DFT results

With r2SCAN meta-GGA, we obtain for Li2WO4 (Pnma) a ρ_calc of 5.25 g cm⁻³ and an atomisation energy per atom of 5.55 eV atom⁻¹.
With r2SCAN meta-GGA, we obtain for ordered Cs₀.₅Rb₀.₅GdO₂ (Pmmn, No. 59) a ρ_calc of 6.73 g cm⁻³, an energy relative to competing phases of 3 meV atom⁻¹ and an atomisation energy per atom of 5.44 eV atom⁻¹.
With r2SCAN meta-GGA, we obtain for Zr₄Fe₆RuAl (P3̄m1, No. 164) a ρ_calc of 7.47 g cm⁻³, an energy relative to competing phases of 50 meV atom⁻¹, an atomisation energy per atom of 5.34 eV atom⁻¹ and a total DOS at the Fermi energy of 0.54 per eV per atom.
Calculations on NaAlS₂ (R3̄m, No. 166) with r²SCAN+rVV10 yield a ρ_calc of 2.68 g cm⁻³, an energy relative to competing phases of 22 meV atom⁻¹ and an atomisation energy per atom of 4.15 eV atom⁻¹.
With r2SCAN meta-GGA, we obtain for CuMg₈Zn₆AlSe₁₆ (I4̄2m, No. 121) a ρ_calc of 4.13 g cm⁻³ and an atomisation energy per atom of 3.32 eV atom⁻¹.
Calculations on TlIn(BO₃)₂ (R3̄, No. 148) with r2SCAN meta-GGA yield a ρ_calc of 6.59 g cm⁻³, an energy relative to competing phases of -1 meV atom⁻¹ and an atomisation energy per atom of 5.39 eV atom⁻¹.
With r2SCAN meta-GGA, we obtain for KZr₁₀O₂N₉ (R3̄m, No. 166) a ρ_calc of 6.73 g cm⁻³, an energy relative to competing phases of 29 meV atom⁻¹, an atomisation energy per atom of 6.91 eV atom⁻¹ and a total DOS at the Fermi energy of 0.30 per eV per atom.
With r2SCAN meta-GGA, we obtain for Fe3Pd8 (C2/m) a ρ_calc of 10.73 g cm⁻³, an energy relative to competing phases of 7 meV atom⁻¹, an atomisation energy per atom of 4.41 eV atom⁻¹ and a total DOS at the Fermi energy of 0.49 per eV per atom.
With r²SCAN+rVV10, we obtain for B2SO6 (C2/m) a ρ_calc of 2.06 g cm⁻³, an energy relative to competing phases of 61 meV atom⁻¹ and an atomisation energy per atom of 5.58 eV atom⁻¹.
Calculations on CsYAu₄ (P6/mmm, No. 191) with r2SCAN meta-GGA yield a ρ_calc of 9.91 g cm⁻³, an energy relative to competing phases of 35 meV atom⁻¹, an atomisation energy per atom of 3.68 eV atom⁻¹ and a total DOS at the Fermi energy of 0.26 per eV per atom.
Calculations on magnesium hydroxyfluoride (Pnma, No. 62) with r2SCAN meta-GGA yield a ρ_calc of 2.79 g cm⁻³, an energy relative to competing phases of -5 meV atom⁻¹ and an atomisation energy per atom of 4.56 eV atom⁻¹. Experimentally, Mg(OH)F (phase not stated) has a density of 2.743 g/cm³ (X-ray density, X-ray cell volume).
Calculations on Ta₂Pd₂C (P3̄m1, No. 164) with r2SCAN meta-GGA yield a ρ_calc of 13.44 g cm⁻³, an energy relative to competing phases of 140 meV atom⁻¹, an atomisation energy per atom of 6.80 eV atom⁻¹ and a total DOS at the Fermi energy of 0.83 per eV per atom.
With r²SCAN+rVV10, we obtain for Cs₇K₂Ag₃As₂I₆ (R3̄m, No. 166) a ρ_calc of 4.71 g cm⁻³, an energy relative to competing phases of 23 meV atom⁻¹ and an atomisation energy per atom of 2.81 eV atom⁻¹.
Calculations on Zr₂CN (P6₃/mmc, No. 194) with r2SCAN meta-GGA yield a ρ_calc of 6.73 g cm⁻³, an atomisation energy per atom of 7.29 eV atom⁻¹ and a total DOS at the Fermi energy of 0.288 per eV per atom.
Calculations on CsScS2 (R-3m) with r²SCAN+rVV10 yield a ρ_calc of 3.94 g cm⁻³ and an atomisation energy per atom of 4.80 eV atom⁻¹.
With r²SCAN+rVV10, we obtain for Ag2CdSnSe4 (Pc) a ρ_calc of 5.74 g cm⁻³, an energy relative to competing phases of 8 meV atom⁻¹ and an atomisation energy per atom of 3.13 eV atom⁻¹. Experiment gives Ag2CdSnSe4 (orthorhombic, Cmc21) a density of 5.821 g/cm³ (calculated from X-ray cell).
Calculations on Sc₈ON₇ (Fm3̄m, No. 225) with r2SCAN meta-GGA yield a ρ_calc of 4.35 g cm⁻³, an atomisation energy per atom of 6.65 eV atom⁻¹ and a total DOS at the Fermi energy of 0.116 per eV per atom.
Calculations on gamma-indium monoselenide (R3m, No. 160) with r²SCAN+rVV10 yield a ρ_calc of 5.45 g cm⁻³, an energy relative to competing phases of -42 meV atom⁻¹ and an atomisation energy per atom of 3.32 eV atom⁻¹. In experiments on InSe (R3m), the density is 5.53 g/cm³ (rhombohedral).
With r²SCAN+rVV10, we obtain for CoAlTe3 (R3m) a ρ_calc of 5.91 g cm⁻³, an energy relative to competing phases of 103 meV atom⁻¹ and an atomisation energy per atom of 3.50 eV atom⁻¹.
With r2SCAN meta-GGA, we obtain for Ti₆Sn₂O (P3̄m1, No. 164) a ρ_calc of 6.20 g cm⁻³, an energy relative to competing phases of -26 meV atom⁻¹, an atomisation energy per atom of 5.11 eV atom⁻¹ and a total DOS at the Fermi energy of 0.75 per eV per atom.
Calculations on Ca12Gd5ZrTiTa5O36 (P-1) with r2SCAN meta-GGA yield a ρ_calc of 6.10 g cm⁻³, an energy relative to competing phases of 28 meV atom⁻¹ and an atomisation energy per atom of 6.70 eV atom⁻¹.
With r2SCAN meta-GGA, we obtain for iron monoaluminide (R3̄m, No. 166) a ρ_calc of 5.23 g cm⁻³, an energy relative to competing phases of 11 meV atom⁻¹, an atomisation energy per atom of 4.36 eV atom⁻¹ and a total DOS at the Fermi energy of 0.57 per eV per atom. In the lab, FeAl (Pm-3m) shows a density of 5.56 g/cm³.
Calculations on Ni₆GeSe₂ (P6̄2m, No. 189) with HSE06 hybrid DFT yield a ρ_calc of 7.94 g cm⁻³.
With r²SCAN+rVV10, we obtain for K₃Sr₁₆Sm₅SbAsS₂₂ (Cm, No. 8) a ρ_calc of 4.03 g cm⁻³ and an energy relative to competing phases of 29 meV atom⁻¹.